Computed values

r²SCAN+D3(BJ) predicts that monoclinic In2Ga2Te3Se3 (Cm, No. 8) (using the In2Ga2Te3S3 cell parameters) has a mean NN distance of 2.548 Å and a d_avg (Se site to first-shell neighbours) of 2.501 Å.

r²SCAN+D3(BJ) predicts that triclinic C7H9NO2Se (P1, No. 1) (using the C7H9NO2S cell parameters) has a mean NN distance of 1.187 Å and a ⟨dNN⟩ (Se site, 4-fold coordination) of 1.734 Å.

HSE06+D3 gives C18H12F4 (P-1) (+2% uniaxial strain along [010], other dimensions held) a mean NN distance of 1.165 Å, a smallest first-neighbour distance of carbon of 1.080 Å and a longest C bond length in the first coordination shell of 1.450 Å.

r²SCAN+D3(BJ) gives monoclinic zirconium tantalum tin sulfide ZrTaSnS6 (Cm, No. 8) (under biaxial strain of +1% in the (001) plane, other dimensions fixed) a mean NN distance of 2.503 Å, a smallest first-neighbour distance of tin of 2.563 Å and a longest Sn bond length in the first coordination shell of 2.638 Å.

PBEsol gives D019 Fe3Ge (+2.4% [0001] uniaxial strain, lateral dimensions fixed) a mean NN distance of 2.490 Å, a smallest first-neighbour distance of germanium of 2.538 Å and a longest Ge bond length in the first coordination shell of 2.607 Å.

r2SCAN predicts that tetragonal Cs2HfClBr5 (I4mm, No. 107) (using the Cs2TiClBr5 cell parameters) has a mean NN distance of 2.834 Å and a ⟨dNN⟩ (Hf site, 6-fold coordination) of 2.581 Å.

HSE06 predicts that hexagonal ZnTe (P6_3mc, No. 186) (under biaxial strain of +3% in the (11-20) plane, other dimensions fixed) has a mean NN distance of 2.700 Å, a smallest first-neighbour distance of tellurium of 2.700 Å and a longest Te bond length in the first coordination shell of 2.735 Å.

r2SCAN gives CoNiSi2 (Pmn21) (+1.8% shear strain between [010] and [001]) a mean NN distance of 2.258 Å, a smallest first-neighbour distance of cobalt of 2.222 Å and a longest Co bond length in the first coordination shell of 2.369 Å.

r2SCAN predicts that trigonal Y3P2Bi (P-3m1, No. 164) (using the Y3As2Bi cell parameters) has a mean NN distance of 2.943 Å and a ⟨dNN⟩ (P site, 6-fold coordination) of 2.912 Å.

r²SCAN+rVV10 gives Pb2ZnO2Cl2 (C2/m) (on the lattice of Sn2ZnO2Cl2) a mean NN distance of 2.228 Å and a ⟨dNN⟩ (Pb site, 3-fold coordination) of 2.325 Å.

HSE06 gives triclinic Ge4RuP4 (P1, No. 1) (-2.25% [100] uniaxial strain, lateral dimensions fixed) a mean NN distance of 2.319 Å, a smallest first-neighbour distance of phosphorus of 2.281 Å and a longest P bond length in the first coordination shell of 2.370 Å.

r²SCAN+D3(BJ) predicts that C5H13N3O3 (P-1) (+2% biaxial strain in the (001) plane, other dimensions held) has a mean NN distance of 1.110 Å, a smallest first-neighbour distance of carbon of 1.089 Å and a longest C bond length in the first coordination shell of 1.317 Å.